{"formula": "palmierite-type Sr3V2O8 (01-15)/monoclinic Ca3V2O8 (11-2)", "xc": "r²SCAN+rVV10 with HSE06 band edges", "Ev(Sr3V2O8) - Ev(Ca3V2O8) [eV]": -0.264, "Ec(Sr3V2O8) - Ec(Ca3V2O8) [eV]": -0.0338}
{"formula": "tetragonal CsN3 (100)/cubic Si (111)", "xc": "r²SCAN+rVV10 with HSE06 band edges", "Ev(CsN3) - Ev(Si) [eV]": -4.21, "Ec(CsN3) - Ec(Si) [eV]": 0.0815}
{"formula": "tetragonal ZrO2 (001)/tetragonal Zr3GeO8 (001)", "xc": "r²SCAN+rVV10 with HSE06 band edges", "Ev(ZrO2) - Ev(Zr3GeO8) [eV]": -0.0153, "Ec(ZrO2) - Ec(Zr3GeO8) [eV]": -0.0382}
{"formula": "β-Mg2V2O7 (001)/TiO2 (100) [P4_2/mnm]", "xc": "r²SCAN+rVV10 with HSE06 band edges", "Ev(Mg2V2O7) - Ev(TiO2) [eV]": -0.647, "Ec(Mg2V2O7) - Ec(TiO2) [eV]": 0.201}
{"formula": "R-3c AlF3(10-14) on Fm-3m K2PtCl6(110)", "xc": "r²SCAN+rVV10 with HSE06 band edges", "Ev(AlF3) - Ev(K2PtCl6) [eV]": -4.31, "Ec(AlF3) - Ec(K2PtCl6) [eV]": 3.51}
{"formula": "monoclinic HfZrO4 (102) [ferroelectric hafnia (210)]/orthorhombic SiSe2 (100)", "xc": "r²SCAN+rVV10 with HSE06 band edges", "Ev(HfZrO4) - Ev(SiSe2) [eV]": -1.06, "Ec(HfZrO4) - Ec(SiSe2) [eV]": 2.00}
{"formula": "cubic Li2Te (111)/cubic SnF3 (111)", "xc": "r²SCAN+rVV10 with HSE06 band edges", "Ev(Li2Te) - Ev(SnF3) [eV]": 2.13, "Ec(Li2Te) - Ec(SnF3) [eV]": 1.08}
{"formula": "orthorhombic Ca2SnO4 (111)/tetragonal AgGaS2 (101)", "xc": "r²SCAN+rVV10 with HSE06 band edges", "Ev(Ca2SnO4) - Ev(AgGaS2) [eV]": -1.63, "Ec(Ca2SnO4) - Ec(AgGaS2) [eV]": 0.574}
{"formula": "cubic Si (110)/tetragonal ZnGeP2 (110)", "xc": "r²SCAN+rVV10 with HSE06 band edges", "Ev(Si) - Ev(ZnGeP2) [eV]": 0.300, "Ec(Si) - Ec(ZnGeP2) [eV]": -0.452}
{"formula": "InSe (0001) [P6_3/mmc]/tetragonal ScVO4 (100)", "xc": "r²SCAN+rVV10 with HSE06 band edges", "Ev(InSe) - Ev(ScVO4) [eV]": 3.32, "Ec(InSe) - Ec(ScVO4) [eV]": 0.304}
{"formula": "cubic CaS (100)/tetragonal SrS2 (112)", "xc": "r²SCAN+rVV10 with HSE06 band edges", "Ev(CaS) - Ev(SrS2) [eV]": -1.31, "Ec(CaS) - Ec(SrS2) [eV]": -0.294}
{"formula": "TiO2 (110) [P4_2/mnm]/orthorhombic Cs2P3 (001), lattice match 3", "xc": "r²SCAN+rVV10 with HSE06 band edges", "Ev(TiO2) - Ev(Cs2P3) [eV]": -2.80, "Ec(TiO2) - Ec(Cs2P3) [eV]": -0.817}
{"formula": "trigonal Sm2O2S (0001)/cubic GaAs (111)A, lattice match 2", "xc": "r²SCAN+rVV10 with HSE06 band edges", "remark": "4f levels left out", "Ev(Sm2O2S) - Ev(GaAs) [eV]": -2.33, "Ec(Sm2O2S) - Ec(GaAs) [eV]": 0.294}
{"formula": "Pnna BiNbO4(010) on P42/mnm SnO2(101)", "xc": "r²SCAN+rVV10 with HSE06 band edges", "Ev(BiNbO4) - Ev(SnO2) [eV]": 0.287, "Ec(BiNbO4) - Ec(SnO2) [eV]": 1.57}
{"formula": "orthorhombic OsAs2 (101)/cubic InAs (100)", "xc": "r²SCAN+rVV10 with HSE06 band edges", "Ev(OsAs2) - Ev(InAs) [eV]": 0.205, "Ec(OsAs2) - Ec(InAs) [eV]": 1.17}
{"formula": "Pnma SrZnO2(001) on Pnma SrY2O4(100), fit 2", "xc": "r²SCAN+rVV10 with HSE06 band edges", "Ev(SrZnO2) - Ev(SrY2O4) [eV]": -0.0695, "Ec(SrZnO2) - Ec(SrY2O4) [eV]": -1.52}
{"formula": "I4/mmm Ba2ZnN2(101) on P-3m1 HfS2(0001)", "xc": "r²SCAN+rVV10 with HSE06 band edges", "Ev(Ba2ZnN2) - Ev(HfS2) [eV]": 1.09, "Ec(Ba2ZnN2) - Ec(HfS2) [eV]": 0.431}
{"formula": "tetragonal ZnGeP2 (110)/cubic GaSb (110)", "xc": "r²SCAN+rVV10 with HSE06 band edges", "Ev(ZnGeP2) - Ev(GaSb) [eV]": -0.607, "Ec(ZnGeP2) - Ec(GaSb) [eV]": 0.647}
{"formula": "trigonal Li2CeP2 (0001)/InSe (0001) [P-6m2]", "xc": "r²SCAN+rVV10 with HSE06 band edges", "Ev(Li2CeP2) - Ev(InSe) [eV]": 1.20, "Ec(Li2CeP2) - Ec(InSe) [eV]": 1.53}
{"formula": "cubic Rb2Se (110)/tetragonal CuGaSe2 (110)", "xc": "r²SCAN+rVV10 with HSE06 band edges", "Ev(Rb2Se) - Ev(CuGaSe2) [eV]": -0.690, "Ec(Rb2Se) - Ec(CuGaSe2) [eV]": 0.577}
{"formula": "half-Heusler YNiSb (100)/X1-La2SiO5 (010)", "xc": "r²SCAN+rVV10 with HSE06 band edges", "Ev(YNiSb) - Ev(La2SiO5) [eV]": 3.89, "Ec(YNiSb) - Ec(La2SiO5) [eV]": -1.95}
{"formula": "C2221 Y3TaO7(110) on Fm-3m ZrO2(111)", "xc": "r²SCAN+rVV10 with HSE06 band edges", "Ev(Y3TaO7) - Ev(ZrO2) [eV]": 0.315, "Ec(Y3TaO7) - Ec(ZrO2) [eV]": 0.385}
{"formula": "P4/nmm CaHI(001) on P-4m2 HgCdTe2(001) [zincblende (100)]", "xc": "r²SCAN+rVV10 with HSE06 band edges", "Ev(CaHI) - Ev(HgCdTe2) [eV]": -1.66, "Ec(CaHI) - Ec(HgCdTe2) [eV]": 1.82}
{"formula": "Fm-3m ZrO2(110) on Ibam SiSe2(010)", "xc": "r²SCAN+rVV10 with HSE06 band edges", "Ev(ZrO2) - Ev(SiSe2) [eV]": 0.231, "Ec(ZrO2) - Ec(SiSe2) [eV]": 2.57}
{"formula": "P42/ncm AuBr(001) on P4mm BaTiO3(100)", "xc": "r²SCAN+rVV10 with HSE06 band edges", "Ev(AuBr) - Ev(BaTiO3) [eV]": -0.611, "Ec(AuBr) - Ec(BaTiO3) [eV]": -1.39}
{"formula": "I4/mcm SrS2(112) on C2/m Al2O3(100)", "xc": "r²SCAN+rVV10 with HSE06 band edges", "Ev(SrS2) - Ev(Al2O3) [eV]": 3.06, "Ec(SrS2) - Ec(Al2O3) [eV]": -1.21}
{"formula": "fluorite-type HgF2 (111)/cubic Ge (111)", "xc": "r²SCAN+rVV10 with HSE06 band edges", "Ev(HgF2) - Ev(Ge) [eV]": -1.88, "Ec(HgF2) - Ec(Ge) [eV]": -0.0691}
{"formula": "tetragonal NaMgAs (101)/orthorhombic CsPbBr3 (010)", "xc": "r²SCAN+rVV10 with HSE06 band edges", "Ev(NaMgAs) - Ev(CsPbBr3) [eV]": 0.998, "Ec(NaMgAs) - Ec(CsPbBr3) [eV]": 1.09}
{"formula": "trigonal Sm2O2S (0001)/monoclinic BiVO4 (11-1)", "xc": "r²SCAN+rVV10 with HSE06 band edges", "remark": "4f levels left out", "Ev(Sm2O2S) - Ev(BiVO4) [eV]": 0.617, "Ec(Sm2O2S) - Ec(BiVO4) [eV]": 1.41}
{"formula": "monoclinic HgCdO2 (11-1)/cubic BaO (100)", "xc": "r²SCAN+rVV10 with HSE06 band edges", "Ev(HgCdO2) - Ev(BaO) [eV]": -0.964, "Ec(HgCdO2) - Ec(BaO) [eV]": -2.34}
{"formula": "γ-Sr2GeSe4 (010)/half-Heusler LiAlGe (110)", "xc": "r²SCAN+rVV10 with HSE06 band edges", "Ev(Sr2GeSe4) - Ev(LiAlGe) [eV]": -2.66, "Ec(Sr2GeSe4) - Ec(LiAlGe) [eV]": -0.350}
{"formula": "trigonal InSiTe3 (0001)/cubic Ge (111)", "xc": "r²SCAN+rVV10 with HSE06 band edges", "Ev(InSiTe3) - Ev(Ge) [eV]": -0.695, "Ec(InSiTe3) - Ec(Ge) [eV]": -0.493}